With EAM (force field), we obtain for Mg2Au2Ag3 (space group C2/m, monoclinic) a cell volume per atom of 18.2 Å3/atom.